| compound | symmetry | system | method | result |
|---|---|---|---|---|
| monoclinic gallium aluminum nitride GaAl7N8 | Cm, no. 8 | N interstitial (N_i) | r2SCAN with HSE06 band edges | PL band width W(300 K) for hole capture by the -1 state 0.70 eV |
| Sc3.75Al0.25C3 | I-43d, no. 220 | random solid solution | hybrid DFT (HSE06) | Ec(k ≈ (0.92, 0.08, 0.08)) − E_VBM 1.24 eV; Ec(k ≈ (0.66, 0.32, 0.32)) − E_VBM 1.55 eV |